{"compound": "Ag4In5", "space_group": "C2/m", "system": "Zn substituting for In (10-fold site), 1 in 15", "method": "PBEsol", "lattice parameter a [Å]": 10.60, "unit-cell edge length b [Å]": 3.313, "unit cell dimension c [Å]": 11.43, "mean distance between the dopant and its 10 nearest neighbours [Å]": 2.919, "atomic volume change ΔΩ/Ω0 [%]": -2.165}
{"compound": "copper platinum fluoride (CuPtF6)", "space_group": "#148", "system": "Bi incorporated on the Pt sublattice (BiPt), 1 in every 4 substituted", "method": "r2SCAN", "lattice parameter a [Å]": 4.966, "unit cell dimension c [Å]": 14.15, "mean distance between the dopant and its 6 nearest neighbours [Å]": 2.246, "atomic volume change ΔΩ/Ω0 [%]": 3.868}
{"compound": "strontium bismuth oxide (SrBi2O4)", "space_group": "#12", "system": "Se incorporated on the Bi sublattice (SeBi) (site 2 of 2), 1 in every 8 substituted", "method": "r2SCAN+rVV10", "lattice parameter a [Å]": 19.07, "unit-cell edge length b [Å]": 4.345, "unit cell dimension c [Å]": 6.092, "mean distance between the dopant and its 4 nearest neighbours [Å]": 1.918, "atomic volume change ΔΩ/Ω0 [%]": 0.850}
{"compound": "Mn2Al", "space_group": "I4/mmm", "system": "Co substituting for Mn, 1 in 18", "method": "r2SCAN", "lattice parameter a [Å]": 2.770, "unit cell dimension c [Å]": 8.820, "mean distance between the dopant and its 8 nearest neighbours [Å]": 2.428, "atomic volume change ΔΩ/Ω0 [%]": -0.099}
{"compound": "MgPdAg4Au2 intermetallic", "space_group": "#69", "method": "r2SCAN", "remark": "doubtful: the k-mesh, or the interpolation on it, may be too coarse", "lattice parameter a [Å]": 5.682, "unit-cell edge length b [Å]": 5.683, "unit cell dimension c [Å]": 16.84, "⟨dNN⟩ [Å]": 2.841}
{"compound": "corundum-type Ti2O3", "space_group": "R-3c", "system": "Pb substituting for Ti, 1 in 16", "method": "r2SCAN", "lattice parameter a [Å]": 5.172, "unit cell dimension c [Å]": 13.76, "mean distance between the dopant and its 6 nearest neighbours [Å]": 2.403, "atomic volume change ΔΩ/Ω0 [%]": 3.008}
{"compound": "iron cobalt palladium phosphide (FeCoPd2P2)", "space_group": "#115", "system": "Ag incorporated on the Pd sublattice (AgPd), 1 in every 8 substituted", "method": "r2SCAN", "lattice parameter a [Å]": 3.622, "unit cell dimension c [Å]": 5.786, "average distance from the dopant atom to the nearest neighboring atom [Å]": 2.414, "atomic volume change ΔΩ/Ω0 [%]": 1.102}
{"compound": "orthorhombic BeSiN2", "space_group": "Pna21", "system": "As substituting for Si, 1 in 8", "method": "HSE06", "lattice parameter a [Å]": 5.013, "unit-cell edge length b [Å]": 5.735, "unit cell dimension c [Å]": 4.701, "mean distance between the dopant and its 4 nearest neighbours [Å]": 1.899, "atomic volume change ΔΩ/Ω0 [%]": 1.995}
{"compound": "Sr4Ag intermetallic", "space_group": "#87", "method": "r2SCAN", "lattice parameter a [Å]": 10.53, "unit cell dimension c [Å]": 4.054, "D_calc [g cm⁻³]": 3.385, "⟨dNN⟩ [Å]": 3.428, "closest atom–atom distance [Å]": 3.428}
{"compound": "BaZnGa", "space_group": "Pnma", "method": "r2SCAN", "lattice parameter a [Å]": 8.191, "unit-cell edge length b [Å]": 4.965, "unit cell dimension c [Å]": 7.556, "D_calc [g cm⁻³]": 5.888, "⟨dNN⟩ [Å]": 2.912, "closest atom–atom distance [Å]": 2.721}
{"compound": "tungsten ruthenium silicide (WRu3Si2)", "space_group": "#123", "system": "Ge incorporated on the Si sublattice (GeSi), 25% Ge substitution", "method": "r2SCAN", "lattice parameter a [Å]": 2.882, "unit cell dimension c [Å]": 9.597, "mean distance between the dopant and its 8 nearest neighbours [Å]": 2.527, "atomic volume change ΔΩ/Ω0 [%]": 1.572}
{"compound": "Rb3Li2I5", "space_group": "Immm", "system": "Se substituting for I (4-fold site), 1 in 25", "method": "HSE06", "lattice parameter a [Å]": 4.588, "unit-cell edge length b [Å]": 6.302, "unit cell dimension c [Å]": 27.10, "mean distance between the dopant and its 4 nearest neighbours [Å]": 2.667, "atomic volume change ΔΩ/Ω0 [%]": -0.187}